First-principles data

According to HSE06-D3(BJ)//r2SCAN+rVV10, the reaction Hf* + TaCl5(g) → [1 Ta in Hf's place, with 1 Cl adsorbed]* + HfCl4(g) at a top Hf atom (originally bonded to 5 O) on bare amorphous HfO2 (1.19 nm² cell) (remark: not checked against measurements; one patch of a glass that a learned potential made) has a reaction energy of the conversion of -1.29 eV.

According to HSE06-D3(BJ)//r2SCAN+rVV10, the reaction Zr* + NbF5(g) → [1 Nb in Zr's place, with 1 F adsorbed]* + ZrF4(g) at a top Zr atom (originally bonded to 6 O) on clean m-ZrO2(-111) (1.33 nm^2 surface supercell) (remark: not checked against measurements) has a reaction energy of the conversion of -0.66 eV.